| compound | space group | functional | reflectance at 450 nm [%] | reflectance at 550 nm [%] | reflectance at 633 nm [%] | reflectance at 650 nm [%] |
|---|---|---|---|---|---|---|
| tetragonal CaPd2SbSn | P4/nmm, tetragonal | r2SCAN | 24 | 59 | 68 | 68 |